First-principles data

MgSc3Ru2 (P4/mmm); GGA-PBEsol; E_form: -0.44 eV per atom